DFT results

crystal; system; theory; calculated widest gap near the Fermi level [eV]; calculated gap between filled and empty levels [eV]
InAlSe3; 2D slab; HSEsol; 1.794; 1.794